Computed values

| Compound | System | Theory | Remark | Result |
|---|---|---|---|---|
| amorphous Al$_{2}$O$_{3}$ with 7.2 OH/nm² | reaction O-H* + Ru(tmm)(CO)3 → O-Ru(CO)3(tmm·H)* (Ru(tmm)(CO)3 = tricarbonyl(trimethylenemethane)ruthenium) at a full inhibitor layer of ethanol (bound by EtOH + OH* → C2H5O* + H2O; 5.4 per nm²), less one molecule per cell,, 1.11 nm² cell | optB88-vdW//r2SCAN+rVV10 | not checked against measurements; one patch of a glass that a learned potential made; the slab has a lower form | transition-state energy (relative to the separated reactants) 1.86 eV; activation barrier (from the adsorbed state) 2.80 eV; shift of the transition-state energy by the inhibitor (inhibited less uninhibited surface, each at its best site) 1.47 eV; reaction energy (from the separated reactants to the adsorbed products) 1.22 eV |
| amorphous SiO$_{2}$ with 4.1 OH/nm² | reaction O-H* + Hf(OtBu)4 → O-Hf(OtBu)3* + tBuOH (Hf(OtBu)4 = tetrakis(tert-butoxo)hafnium) at a full inhibitor layer of bis(dimethylamino)dimethylsilane (bound by SiMe2(NMe2)2 + H* → SiC4H12N* + C2H7N; 2.1 per nm²), 1.45 nm² cell | ωB97M-V//r2SCAN+rVV10 | not checked against measurements; one patch of a glass that a learned potential made; the slab has a lower form | transition-state energy (relative to the separated reactants) 0.24 eV; reaction energy (from the separated reactants to the adsorbed products) -0.62 eV; reaction energy (from the separated reactants to the separated products) -0.17 eV |
| amorphous Si3N4 with 4.3 NH2 and 4.3 NH per nm² | reaction NH2* + aniline → NHPh* + NH3, 1.16 nm² cell | ωB97M-V//r2SCAN+rVV10 | r2SCAN+rVV10 missed its lab check on barriers; its edge-sharing tetrahedra may be unusually reactive; one patch of a glass that a learned potential made; the slab has a lower form | transition-state energy (relative to the separated reactants) 1.05 eV |
| clean molybdenum (110) surface | reaction Mo(MeCp)(CO)2(NO) → O* + C8H7MoNO2* (Mo(MeCp)(CO)2(NO) = dicarbonyl(methylcyclopentadienyl)(nitrosyl)molybdenum) at a full inhibitor layer of acetylacetone (enol) (bound by Hacac → C5H7O2* + ½ H2; 3.3 per nm²), less one molecule per cell,, 1.54 nm² cell | optB88-vdW//r2SCAN+rVV10 | not checked against measurements; a spectator ligand has slipped on or left its metal; from a constrained structure, not a true saddle | transition-state energy (relative to the separated reactants) -0.83 eV; shift of the transition-state energy by the inhibitor (inhibited less uninhibited surface, each at its best site) 5.16 eV |
| clean tungsten (110) surface | reaction Mo(CO)6 → Mo(CO)5* + CO* at a full inhibitor layer of 1,2,4-triazole (bound by triazole → C2H3N3*; 2.7 per nm²), 1.48 nm² cell | r2SCAN+rVV10 | not checked against measurements; an unconfirmed saddle | transition-state energy (relative to the separated reactants) -0.99 eV; shift of the transition-state energy by the inhibitor (inhibited less uninhibited surface, each at its best site) 4.62 eV |
| bare Ru(0001) | reaction Hf(NEtMe)4 → Hf(NEtMe)3* + NEtMe* (Hf(NEtMe)4 = tetrakis(ethylmethylamido)hafnium) at a full inhibitor layer of acetylacetone (enol) (bound by Hacac → C5H7O2* + ½ H2; 2.5 per nm²), 1.57 nm² cell | optB88-vdW//r2SCAN+rVV10 | not checked against measurements; the inhibitors move aside, over an unknown barrier | transition-state energy (relative to the separated reactants) 0.73 eV; activation barrier (from the adsorbed state) 2.15 eV; shift of the transition-state energy by the inhibitor (inhibited less uninhibited surface, each at its best site) 3.04 eV; reaction energy (from the separated reactants to the adsorbed products) -1.17 eV |
| amorphous HfO2 with 6.7 OH per nm² | reaction Hf(NEtMe)4 → HfC12H32N4(H)* (in which the surface's O-H bond parts, with what it took from the surface in brackets; Hf(NEtMe)4 = tetrakis(ethylmethylamido)hafnium) at a full inhibitor layer of acetic acid (bound by AcOH + OH* → C2H3O2* + H2O; 6.7 per nm²), less one molecule per cell,, 1.19 nm² cell | HSE06-D3(BJ)//r2SCAN+rVV10 | not checked against measurements; one patch of a glass that a learned potential made | transition-state energy (relative to the separated reactants) 0.10 eV; shift of the transition-state energy by the inhibitor (inhibited less uninhibited surface, each at its best site) 1.86 eV; reaction energy (from the separated reactants to the adsorbed products) -1.54 eV |